Simulation summary

When Ta incorporated on the vanadium sublattice in VW2Si6 in I4/mmm (on 1 of 4 sublattice sites) is calculated with PBEsol, the energy of substitution is 0.2 eV.
We ran r2SCAN on a (001)-oriented Pd3AuCu surface in C2/c (8.9 Å thick film) and found that its mean NN distance is 2.698 angstrom, its geometric slab thickness excluding atomic radii is 6.885 angstrom and its shortest nearest-neighbor distance is 2.667 angstrom.
When Bi incorporated on the Na sublattice (next to 8 Na) in Na5Li3 in Im-3m (on 1 of 20 sublattice sites) is calculated with SevenNet-0 (machine-learned potential), the energy of substitution is -1.5 eV.
When HfNb3O6 in R-3 is calculated with HSE06, the calculated maximum bandgap in the neighbourhood of the Fermi energy is 2.028 eV and the calculated HOMO-LUMO gap is 2.028 eV.
We ran optB86b-vdW on P substituting for Se (next to 2 Hf and 1 V) in Hf2ZrV2Se10 in C2/m (10% P) and found that its density of states within about 0.4 eV of the Fermi energy is 0.457 states/eV per atom, its near-EF spin polarization is 41.26 %, its net spin magnetization integrated over the cell is 1.198 Bohr magnetons and its largest on-site spin moment is 1.176 Bohr magnetons.
When Tl incorporated on the Al sublattice (site 2 of 2) in Sc12InAl3 in P4/mmm (on 1 of 6 sublattice sites) is calculated with HSE06, the energy of substitution is 0.1 eV.
We ran SCAN on Ba2Mg6Ga3 in P31m and found that its density of states within about 0.4 eV of the Fermi energy is 0.643 states/eV per atom.
When MnCo3Ni3 in P6_3/m is calculated with SevenNet-0 (machine-learned potential), the bulk modulus B0 is 156 GPa.